DFT results

The recoil ejection of H from the surface of hydroxylated anatase TiO2(001), with 4.7 terminal OH per nm² (kick along the outward normal to the H atom, which has 1 H-O bond to the surface and is outermost, 1.28 nm² cell at 0 K) was studied in r²SCAN molecular dynamics (remark: not checked against measurements), where its residual outward E_k of escaped H (est., E_recoil = 5.955 eV) equals 0.11 eV and its residual outward E_k of escaped H (est., E_recoil = 7.749 eV) equals 2.13 eV.
The recoil ejection of H from the surface of initially bare Mo(110), then modified (added H: 14.3 per nm²) (kick along the outward normal to the H atom, which has 3 H-Mo bonds to the surface and is outermost, 0.84 nm² cell at 0 K) was studied in r²SCAN molecular dynamics (remark: not checked against measurements), where its residual outward E_k of escaped H (est., E_recoil = 3.303 eV) equals 0.08 eV and its residual outward E_k of escaped H (est., E_recoil = 4.724 eV) equals 1.53 eV.